Calculated properties

At the r2SCAN meta-GGA level, a Zr3Re5Os(11-23) slab (R-3, #148) shows a surface energy of 2.99 J/m2.
According to r2SCAN meta-GGA, a BaSrMgMoO6(111) slab (F-43m, #216) has a surface energy of 1.30 J/m2.
At the r2SCAN+rVV10 level, a KSc3O5(013) slab (Pnma, #62) shows a surface energy of 0.99 J/m2.
At the r2SCAN meta-GGA level, a Rb3GdSc2O6(101) slab (I-42d, #122) (remark: perhaps lowered by a distortion) shows a surface energy of 0.90 J/m2.